First-principles data

compound	symmetry	system	theory	calculated E_g [eV]	observed
La₄Zn₄SiGe₃	No. 5	-	HSE12	0.00	-
cubic Cu₃N	-	+1.6% biaxial strain in (110), no Poisson relaxation	DFT-HSE06	0.99	unstrained Cu3N (anti-ReO3, Pm-3m): optical gap = 1.92 eV (UV-vis absorption)